First-principles data

We ran DFT-LDA on Sc$_2$InN$_3$ (No. 71) (-3% axial strain in the [010] direction) (remark: doubtful: it includes the strain energy of another functional's geometry) and found that its ΔE vs. the undeformed cell is -0.887 meV/atom.

When Zr$_2$SnPtS$_8$ (No. 12) ((100)-plane biaxial strain: +1.2%) is calculated with GFN1-xTB (tight binding), the ΔE vs. the undeformed cell is 1.025 meV/atom and the half-trace of the in-plane stress tensor (compression negative) is 0.688 GPa.

When Cu$_2$ZnGeSe$_4$ (No. 82) ((100)-plane biaxial strain: -3%) is calculated with DFT-LDA, the ΔE vs. the undeformed cell is 10.90 meV/atom and the half-trace of the in-plane stress tensor (compression negative) is -2.858 GPa.

When PbNb2O6 (R3) (+1.5% biaxial strain in the (0001) plane) is calculated with PET-OMAD-S (machine-learned potential), the ΔE vs. the undeformed cell is 3.663 meV/atom and the half-trace of the in-plane stress tensor (compression negative) is 2.763 GPa.